Simulation summary

formula & symmetry & functional & energy of formation [eV per atom] \\
\hline
trigonal BaCd$_{2}$CTe & P3m1 & PET-MAD-S 1.6 (machine-learned potential) & -0.10 \\